compound	symmetry	case	functional	remark	result
La4AsSe2S	Fmmm	-	PBEsol	-	enthalpy of formation -2.0 eV per atom
Ni5Mn4	I4/mmm	-	MACE-MPA-0 (machine-learned potential)	not the ground state	Hill shear modulus 83.77 GPa; modulus of elasticity (Hill average) 198.5 GPa; elastic stiffness constant C11 234.1 GPa; elastic stiffness constant C12 17.31 GPa; elastic stiffness constant C13 71.56 GPa; elastic stiffness constant C33 157.1 GPa
Co6BaAs2	P4/mmm	+2.4% biaxial strain in the (001) plane	HSE06	-	calculated VBM–CBM gap 0.0 eV
Ni4Pt4Fe	I4/mmm	-	MACE-MPA-0 (machine-learned potential)	-	Hill shear modulus 89.32 GPa; modulus of elasticity (Hill average) 236.8 GPa; elastic stiffness constant C11 346.0 GPa; elastic stiffness constant C12 141.0 GPa; elastic stiffness constant C13 187.4 GPa; elastic stiffness constant C33 310.3 GPa
KBa2O6I	R-3	+1.6% uniaxial strain along [11-20]	HSE12s	doubtful: the cells may differ in a second way, such as a distortion that only some of them made, so their differences needn't come from the stated change	calculated Eg (direct) 5.495 eV
Ni5Zn	Cmmm	+3% uniaxial strain along [100], other dimensions held	HSE06	-	total magnetic moment per atom 0.6 μB per atom
ordered Mg0.5Zn0.5S0.5Se0.5	P6_3mc	-	PBEsol	-	enthalpy of formation -1.0 eV per atom
VHf2S2Se4	P-3m1	+0.8% uniaxial strain along [0001]	PBEsol+DMFT	-	calculated VBM–CBM gap 0.0 eV
NbPd2Au	R-3m	-	r2SCAN	-	average DOS within approximately ±0.2 eV of the Fermi level 0.699 states/eV per atom; mean Fermi velocity ⟨vF⟩ 5.507 10⁵ m/s; Hill shear modulus 42.78 GPa; modulus of elasticity (Hill average) 118.4 GPa; elastic stiffness constant C11 232.6 GPa; elastic stiffness constant C12 158.9 GPa
C2H10N2Se5	P2_12_12	-	rVV10	-	enthalpy of formation 0.0 eV per atom
WCaF6	Fm-3m	-	WC	-	average DOS within approximately ±0.2 eV of the Fermi level 1.843 states/eV per atom
CsZnP	P-6m2	-0.8% uniaxial strain along [1-100]	mTASK	doubtful	harmonic average of the effective mass of holes over crystal directions 0.280 m₀